Calculated properties

1. gaseous AlCl2(NHMe), name: dichloro(methylamido)aluminium: G0W0@ωB97X-D3(BJ)//ωB97X-D3(BJ) negative of the energy of occupied level 1 relative to vacuum, counted from the highest, degenerate levels grouped 9.8 eV
2. gaseous TaCl2, name: tantalum dichloride: G0W0@ωB97X-D3(BJ)//ωB97X-D3(BJ) (remark: not checked against measurements; a ground state's spin is unsure) negative of the energy of occupied level 1 relative to vacuum, counted from the highest, degenerate levels grouped 8.1 eV, negative of the energy of occupied level 2 relative to vacuum, counted from the highest, degenerate levels grouped 9.0 eV, negative of the energy of occupied level 3 relative to vacuum, counted from the highest, degenerate levels grouped 12.2 eV, negative of the energy of occupied level 4 relative to vacuum, counted from the highest, degenerate levels grouped 12.5 eV, negative of the energy of occupied level 5 relative to vacuum, counted from the highest, degenerate levels grouped 12.6 eV, negative of the energy of occupied level 6 relative to vacuum, counted from the highest, degenerate levels grouped 14.4 eV
3. gaseous WCl5(NH2), name: amidopentachlorotungsten: G0W0@ωB97X-D3(BJ)//ωB97X-D3(BJ) (remark: not checked against measurements) negative of the energy of occupied level 1 relative to vacuum, counted from the highest, degenerate levels grouped 10.5 eV, negative of the energy of occupied level 2 relative to vacuum, counted from the highest, degenerate levels grouped 11.0 eV, negative of the energy of occupied level 3 relative to vacuum, counted from the highest, degenerate levels grouped 11.2 eV, negative of the energy of occupied level 4 relative to vacuum, counted from the highest, degenerate levels grouped 11.3 eV, negative of the energy of occupied level 5 relative to vacuum, counted from the highest, degenerate levels grouped 11.6 eV, negative of the energy of occupied level 6 relative to vacuum, counted from the highest, degenerate levels grouped 12.0 eV
4. gaseous Nb(OEt)2, name: diethoxoniobium: G0W0@ωB97X-D3(BJ)//ωB97X-D3(BJ) (remark: not checked against measurements) negative of the energy of occupied level 1 relative to vacuum, counted from the highest, degenerate levels grouped 6.9 eV, negative of the energy of occupied level 2 relative to vacuum, counted from the highest, degenerate levels grouped 7.1 eV, negative of the energy of occupied level 3 relative to vacuum, counted from the highest, degenerate levels grouped 10.3 eV, negative of the energy of occupied level 4 relative to vacuum, counted from the highest, degenerate levels grouped 11.0 eV, negative of the energy of occupied level 5 relative to vacuum, counted from the highest, degenerate levels grouped 13.3 eV, negative of the energy of occupied level 6 relative to vacuum, counted from the highest, degenerate levels grouped 13.3 eV
5. gaseous TiF2Cl, name: chlorodifluorotitanium: G0W0@ωB97X-D3(BJ)//ωB97X-D3(BJ) (remark: not checked against measurements) negative of the energy of occupied level 1 relative to vacuum, counted from the highest, degenerate levels grouped 9.8 eV, negative of the energy of occupied level 2 relative to vacuum, counted from the highest, degenerate levels grouped 12.4 eV, negative of the energy of occupied level 3 relative to vacuum, counted from the highest, degenerate levels grouped 13.3 eV, negative of the energy of occupied level 4 relative to vacuum, counted from the highest, degenerate levels grouped 13.4 eV, negative of the energy of occupied level 5 relative to vacuum, counted from the highest, degenerate levels grouped 15.3 eV, negative of the energy of occupied level 6 relative to vacuum, counted from the highest, degenerate levels grouped 15.7 eV
6. gaseous AsHCl2, name: dichloroarsine: G0W0@ωB97X-D3(BJ)//ωB97X-D3(BJ) negative of the energy of occupied level 1 relative to vacuum, counted from the highest, degenerate levels grouped 10.5 eV, negative of the energy of occupied level 2 relative to vacuum, counted from the highest, degenerate levels grouped 11.7 eV, negative of the energy of occupied level 3 relative to vacuum, counted from the highest, degenerate levels grouped 12.1 eV, negative of the energy of occupied level 4 relative to vacuum, counted from the highest, degenerate levels grouped 13.3 eV, negative of the energy of occupied level 5 relative to vacuum, counted from the highest, degenerate levels grouped 14.3 eV, negative of the energy of occupied level 6 relative to vacuum, counted from the highest, degenerate levels grouped 14.6 eV
7. gaseous AlCl2(StBu), name: (tert-butanethiolato)dichloroaluminium: G0W0@ωB97X-D3(BJ)//ωB97X-D3(BJ) negative of the energy of occupied level 1 relative to vacuum, counted from the highest, degenerate levels grouped 9.7 eV
8. gaseous BF2(NH2), name: aminodifluoroborane: G0W0@ωB97X-D3(BJ)//ωB97X-D3(BJ) negative of the energy of occupied level 1 relative to vacuum, counted from the highest, degenerate levels grouped 11.6 eV, negative of the energy of occupied level 2 relative to vacuum, counted from the highest, degenerate levels grouped 15.2 eV, negative of the energy of occupied level 3 relative to vacuum, counted from the highest, degenerate levels grouped 15.4 eV, negative of the energy of occupied level 4 relative to vacuum, counted from the highest, degenerate levels grouped 15.7 eV, negative of the energy of occupied level 5 relative to vacuum, counted from the highest, degenerate levels grouped 17.3 eV, negative of the energy of occupied level 6 relative to vacuum, counted from the highest, degenerate levels grouped 18.3 eV